DFT-r2SCAN predicts that Ruddlesden–Popper Sr4Cr3O10 has a magnetic moment of 0.00 μB/atom. r2SCAN+rVV10 gives CuAs3 [I-42d, #122] a magnetic moment of 0.00 μB/atom. r2SCAN+U gives MgNi2CoO6 [R3, #146] a magnetic moment of 0.00 μB/atom. r2SCAN+rVV10 predicts that Tm11Os4 [Fm-3m, #225] (remark: 4f moments left out) has a magnetic moment of 0.00 μB/atom.